{"compound": "4H-carborundum", "space_group": "P6₃mc", "system": "chlorine-hydrogen pair (Cl_C–Hᵢ), in its lowest form at each charge", "method": "DD-r²SCAN", "remark": "not checked against measurements", "lowest principal value of the elastic dipole (positive if it expands the crystal) (charge 0) [eV]": 20.0, "middle principal value of the elastic dipole (positive if it expands the crystal) (charge 0) [eV]": 20.5, "highest principal value of the elastic dipole (positive if it expands the crystal) (charge 0) [eV]": 25.4}
{"compound": "wurtzite aluminium nitride", "space_group": "P6₃mc", "system": "calcium incorporated on the aluminum sublattice (Ca_Al), in its lowest form at each charge", "method": "r2SCAN", "remark": "not checked against measurements", "lowest principal value of the elastic dipole (positive if it expands the crystal) (charge 0) [eV]": 13.1, "middle principal value of the elastic dipole (positive if it expands the crystal) (charge 0) [eV]": 17.2, "highest principal value of the elastic dipole (positive if it expands the crystal) (charge 0) [eV]": 17.6}